Simulation summary

Calculations on cubic PbCsBr₃ (biaxially strained by -1.5% in the (111) plane) with DFT-PBEsol yield a strain-induced change in total energy of 1.150 meV/atom and a mean biaxial stress (tension positive) of -0.292 GPa.